First-principles data

| Compound | Symmetry | Case | Functional | Remark | Energy change on moving the guest from a bulk cubic site on its lower-energy side of the polar fault to the site nearest the fault plane (negative if bound) [eV] | Energy change on moving the guest from a bulk cubic site on its lower-energy side of the polar fault to the lowest-energy site near the fault (negative if bound) [eV] |
|---|---|---|---|---|---|---|
| SiC | P63mc | N on Si's site at the double Shockley stacking fault (6,2) on (0001), 4H polytype, Zhdanov numbers counted towards the Si face, charge +1 | PBEsol on rescaled r²SCAN geometries (VASP) | not checked against measurements; uncertain by about 0.01 eV from the potential step across the fault | 0.115 | 0.060 |